* Ta(NMe2)5 adsorbed on bare RuAl(110), 1.00 intact molecules per nm²: r2SCAN+rVV10 (remark: at best metastable, as a reacted form is lower in r2SCAN+rVV10) shortest bond length between an Ta atom of the adsorbate and an Al atom of the surface 3.17 Å, shortest bond length between an C atom of the adsorbate and an Ru atom of the surface 2.55 Å, shortest bond length between an N atom of the adsorbate and an Ru atom of the surface 2.19 Å, shortest bond length between an H atom of the adsorbate and an Ru atom of the surface 1.96 Å, largest change in Ta-N bond length on adsorption 0.214 Å, largest change in C-H bond length on adsorption 0.036 Å
* gaseous MoI2: ωB97M-V//PBE0-D3(BJ) spin multiplicity of the ground state 5
* BaIn (space group Cmcm), r2SCAN structure, axes c < a < b: r²SCAN a-axis ρ₀λ figure of merit in the constant-mean-free-path approximation 57.7 ×10⁻¹⁶ Ω m², product of bulk resistivity and electron mean free path for current along b, with constant mean free path 69.1 ×10⁻¹⁶ Ω m², (ρ₀λ)_c, constant mean free path 57.9 ×10⁻¹⁶ Ω m², ratio λ/⟨σ⟩ of mean free path to direction-averaged conductivity (constant λ) 61.1 ×10⁻¹⁶ Ω m²
* InGaZnO₄ (space group #10), Se(O), Ga and Zn ordered in rows, charge +1, spin 1/2, on the O site with 2 Ga and 2 Zn at a mean 2.03 Å, about Cs symmetry, nucleus: In with 6 O at 2.13 to 2.25 Å, 4.65 Å from the atom with the most spin, mean of 2 alike: HSE06 (remark: this charge is never the stable one; the isotropic part lacks core polarization) ¹¹⁵In isotropic hyperfine constant -18.0 MHz, axial component of the ¹¹⁵In hyperfine tensor, (A∥ − a_iso)/2 0.73 MHz
* Ru₂Si (space group #62), substitutional Si on the Ru sublattice paired with a single Ru vacancy: PBEsol (remark: the same calculation in r2SCAN missed its lab check on diffusion in compounds; a lower path may exist) Q∥c (formation plus migration), stoichiometric crystal at 300 °C 4.07 eV
* TiN(001)/a-HfO₂/TiN(001) stack with 5.2 extra O atoms per nm², O atom (bonded to 1 Ti at 1.83 Å and 2 Hf at 2.07 to 2.10 Å; 2.8 Å from the defect's centre; 1.8 Å into the amorphous HfO2 from the electrode's outer plane) at interstitial O (1.8 Å into the amorphous HfO2 from the electrode's outer plane) in a stack: PBEsol ΔSCF on r2SCAN geometries (remark: atoms' shifts narrowly missed their lab check; one small model of the interface; the stack has a lower, rebuilt form; includes a wider rearrangement of the stack; atoms move off their sites; the shift's zero is unsure by a few tenths of an eV) O 1s binding energy shift with respect to the average in defect-free amorphous HfO₂ at 3–5.5 Å from the metal -0.39 eV, initial-state O 1s binding-energy shift with respect to the mean peak position 3–5.5 Å from the metal in amorphous HfO₂ without the defect 0.07 eV, final-state contribution to the O 1s core-level shift relative to the average line 3 to 5.5 Å from the metal in defect-free amorphous HfO₂ -0.46 eV
* aqueous-phase reaction between HF and SiH(SiH₃)(OSiH₃)₂ forming SiHF(OSiH₃)₂ and SiH₄, undissociated solutes at 1 mol L⁻¹ in pure water, no explicit solvent molecules: LC-ωPBE-D3(BJ)/SMD//B3LYP-D4 (remark: checked against only a few measurements; the continuum hydrates HF too weakly) ΔG of reaction (25 °C) -150.2 kJ/mol
* amorphous oxide with a metal composition of In:Ga:Zn = 2:3:1, O atom (neighbours Ga at 1.83 Å (which has 5 O), Ga at 1.93 Å (5 O), In at 2.15 Å (5 O); 1.93 Å from the defect) at an O vacancy holding one H (charge -1; as H on metal; the missing O was bonded to 1 In and 2 Ga; nearest metals Ga at 1.6 Å, Ga at 2.2 Å, In at 2.5 Å, Ga at 2.7 Å and Ga at 3.5 Å): LAK ΔSCF on r2SCAN geometries (remark: not checked against measurements; a learned potential made the glass; it may ionize in a larger cell; metals trap two of the electrons, and in HSE06 such forms are almost never as stable as charge +1; without the cell's charged background, about 0.2 eV higher per unit of positive charge) E_B(O 1s) − ⟨E_B(O 1s, defect-free film)⟩ -0.71 eV
* dissociative electron capture by gaseous CrO₂Br₂ to give CrOBr₂ + O⁻: PBE0-D3(BJ)//ωB97X-D3(BJ) (remark: not checked against measurements; the double hybrid and the other functionals disagree) reaction threshold energy from thermochemistry at 0 K 2.23 eV
* amorphous Si3N4 with 4.3 NH2 and 4.3 NH per nm², reaction N-H* + WCl5 → N-WCl4* + HCl, 1.16 nm² cell, gas at 10 Pa: transition-state theory on optB88-vdW//r2SCAN+rVV10 (remark: r2SCAN+rVV10 missed its lab check on sticking probabilities; its edge-sharing tetrahedra may be unusually reactive; one patch of a glass that a learned potential made; other bonds change too; the slab has a lower form) log10 of the reverse rate constant in s⁻¹ at 250 °C 5.4, log10 of the reaction probability at 250 °C 0.0
* 4H-SiC, nearest-neighbor P(C)–F(C) pair, 4H polytype, 0 charge state, C site with 4 Si neighbors at 1.89 Å: r²SCAN Bader partial charge q on one carbon atom lying 2.8 Å from the defect center -2.72 e, Bader partial charge q on one silicon atom lying 2.8 Å from the defect center 2.66 e, Bader partial charge q on one carbon atom lying 3.2 Å from the defect center -2.76 e, Bader partial charge q on one silicon atom lying 3.3 Å from the defect center 2.02 e, Bader partial charge q on one silicon atom lying 3.6 Å from the defect center 2.64 e, Bader partial charge q on one carbon atom lying 3.8 Å from the defect center -2.76 e
* reaction of HfI₄ with N₂H₄ to form Hf(NH₂NH)I₃ and HI in the gas phase: r2SCAN-D4//ωB97X-D3(BJ) (remark: the same calculation in ωB97M-V missed its lab check on activation energies; the saddle lies below the separated products) 298 K activation enthalpy for the singlet channel measured from the separated-reactant asymptote -24.7 kJ/mol
* the second intermediate in the aqueous cleavage of the Ge-Si bond of GeH3-SiH3 (a cluster model of SiGe) by F⁻, 3 further explicit waters, etchant at 1 mol/L, direct path with no adduct; at this point: with the bond broken and a new group on the center: ωB97M-V/SMD//B3LYP-D4 intrinsic atomic orbital (IAO) charge on the Ge center 0.85 e, charge of the departing Si atom in the intrinsic atomic orbital basis -0.29 e
* antipolar orthorhombic (Pbca) ZrO2 with Si on 3.12% of the cation sites, stress-free, one quasi-random Zr31SiO64 cell: r²SCAN (remark: not checked against measurements) minimum pseudocubic lattice parameter 5.034 Å, second-longest pseudocubic lattice parameter 5.097 Å, largest pseudocubic lattice parameter 5.251 Å
* alpha-GaN, nearest-neighbor V(Ga)–O(N) pair, charge -1, spin 1/2, about C1 symmetry, nucleus: Ga with 4 N at 1.92 to 1.95 Å, 1.92 Å from the atom with the most spin: PBEsol on HSE06 geometries nuclear quadrupole coupling constant (NQCC) of gallium-69 10.3 MHz, atomic spin population (Voronoi partitioning) -0.001 electrons
* AlH₂(CH₃)* dissociation into AlH₂* and CH₃* on the Al/Ni-terminated NiAl(110) surface: rev-vdW-DF2 Al-C separation at the saddle point for the dissociating bond 2.98 Å, TS imaginary mode frequency with a frozen slab (absolute value) 96 cm^-1, q_ads(TS), net Bader charge -0.06 e, ZPE correction to E_a,fwd -0.06 eV
* otherwise clean Si(001)-2×1, with its top layer of Ge, reaction PHC(CH3)3* → PC(CH3)3* + H* (decomposition of an adsorbed fragment; the group's H moves to a surface Ge atom that is three or more bonds from its site, and its P atom bonds to a surface Ge atom that is two bonds from its site) at the two atoms of one dimer (Ge-PHC(CH3)3 and Ge-H), 2.36 nm² cell: HSE06-D3(BJ)//r2SCAN+rVV10 (remark: r2SCAN+rVV10 missed its lab check on barriers) reaction barrier 1.47 eV, reverse activation barrier E_a(rev) 1.21 eV
* amorphous Ga₂O₃, Ga atom (bonded to 5 O; 3.58 Å from the defect) at interstitial H (charge -1; as a hydroxyl; nearest metals Ga at 2.3 Å, Ga at 2.5 Å, Ga at 2.6 Å, Ga at 2.9 Å and Ga at 3.2 Å): LAK on r2SCAN geometries (remark: such values missed their lab check; a learned potential made the glass; metals trap two of the electrons, and in HSE06 such forms are almost never as stable as charge +1; includes a lasting rearrangement of the glass) NQCC C_Q for Ga-71 -6.0 MHz
* OH-terminated SiO₂(101) (α-cristobalite, single silanols, 4.9 OH nm⁻²), etch step (*O)2SiF2 + FNO(g) → (*O)SiF3 + *ONO (FNO breaking the Si-O back bond; once the site has reacted with 1 HF), A_cell = 1.63 nm²: r2SCAN+rVV10 computed E_g of the thin slab before reaction, surface states included 6.62 eV, computed band gap of the thin slab with adsorbed products, including surface states 3.21 eV
* cubic diamond (C), nearest-neighbor V(C)–N(C) pair, charge -1, spin 1, about C3v symmetry, nucleus: C with 4 C at 1.54 to 1.56 Å, 2.45 Å from the atom with the most spin, mean of 6 alike: r2SCAN on HSE06 geometries (remark: in a test radical the isotropic part was over 25% off the all-electron value) isotropic ¹³C hyperfine coupling constant 16.1 MHz, anisotropic ¹³C HFC A_aniso (A∥ = A_iso + 2A_aniso) 2.01 MHz
* CH on Al-terminated θ-CuAl₂(001): optB88-vdW//rev-vdW-DF2 (remark: the same calculation in rev-vdW-DF2 missed its lab check) E_f (vs. CH₄(g), H₂(g)) 0.63 eV
* corundum (Al₂O₃), Os(Al), overall spin moment 1 μB when the defect charge is 0, 0 μB when it is -1: r2SCAN + one-dimensional multiphonon theory with HSE06 coupling (remark: such values missed their lab check badly, and real capture can be far faster) electron capture cross section by direct multiphonon emission at room temperature for the defect in charge state 0 2.8e-22 cm²
* monoclinic HfO2 (space group P21/c), Mg on Hf's site next to interstitial H, charge -1, atom: O with 3 Hf at 2.09 to 2.22 Å and 1 Mg at 2.14 Å, 2.1 Å from the defect: r²SCAN ground-state Bader charge of O -1.39 e, Δq_Bader(O) relative to the pristine bulk -0.04 e
* Si-O bond-breaking step in wet etching of low-k OSG (modeled by the Si(CH₃)₂(OH)-OSiH₃ cluster) by aqueous F⁻, 3 additional explicit water molecules, 1 M etchant, associative mechanism: ωB97M-V/C-PCM//B3LYP-D4 (remark: this method missed its lab check; the change with temperature is unreliable) log₁₀(k_TST/s⁻¹) per bond (80 °C, [etchant] = 1 M) 0.2